Computed values

1. Ca1 Ga2 Pd1 Si1 (space group C2): r2SCAN+SOC calculated energy band gap 0.00 eV
2. Co6 Cu1 Ti5 (space group Immm): BEEF-vdW calculated energy band gap 0.00 eV
3. Cu4 In4 S4 Se3 Te1 (space group P1): HSE06 calculated energy band gap 0.55 eV
4. As1 Sb7 (space group Fmm2): HSE06+D3(BJ) calculated energy band gap 0.00 eV
5. F1 O1 V1 (001) surface (space group P4$_{1}$2$_{1}$2), 7.6 Å thick layer: HSE06 calculated energy band gap 2.14 eV
6. CaFAt (space group P4/nmm), sheet, 1 layer: HSE06+D3 calculated energy band gap 4.18 eV
7. Al1 Cu1 Lu1 (10$\bar{1}$0) surface (space group P$\bar{6}$2m), 6.0 Å thick layer: r2SCAN+SOC calculated energy band gap 0.00 eV
8. Cr1 I6 Li1 Rb2, (10$\bar{1}$0)-cut slab, film thickness ~14 Å, plane indexed on the ordered lattice, Cl replacing the outermost I atoms: HSE03 calculated energy band gap 1.89 eV
9. GaAlS2Se (space group Cmc21): r2SCAN+D3(BJ) calculated energy band gap 1.80 eV
10. Ag2 Sr2 Zn1 (space group C2/m): HISS calculated energy band gap 0.00 eV
11. C1 N1 (space group Pnnm): HSE06 calculated energy band gap 5.22 eV
12. Au1 Ca6 Sb2 (10$\bar{1}$0) surface (space group P$\bar{6}$2m), 14.2 Å thick layer: r2SCAN+SOC calculated energy band gap 0.00 eV
13. Al4 Co1 Cu1 Ru2 (110) surface (space group P4mm), 8.4 Å thick layer: HSE06 calculated energy band gap 0.00 eV
14. Fe3Ga2, (10-11) film, about 8 Å thick, with Ru for the outermost Fe: HSE06 calculated energy band gap 0.00 eV
15. BaMgPdAl (space group R3m), (11-20) surface, 4.5 Å film: HSE06 calculated energy band gap 0.00 eV
16. Cr1 Fe8 Mo1 Rh2 (space group P$\bar{4}$m2): GAM (remark: doubtful) calculated energy band gap 0.00 eV